We ran HSE06-D3(BJ)//r2SCAN+rVV10 on the reaction (O)2AlCl* + H2O → (O)2Al(OH)* + HCl (co-reactant's ligand exchange; following O-H* + AlCl3 → O-AlCl2* + HCl and then O-H* + O-AlCl2* → (O)2AlCl* + HCl; the grafted Al is bonded to two O and one OH of the surface) on a-SiO2 at a surface coverage of 4.1 OH/nm² (1.45 nm² supercell) (remark: r2SCAN+rVV10 missed its lab check on barriers; a lower path may exist; no saddle was found; one patch of a glass that a learned potential made) and found that its intrinsic activation energy (adsorbed state to transition state) is 1.86 eV and its overall barrier Eb (biggest climb from any state to a downstream state, up to and including desorption) is 1.86 eV.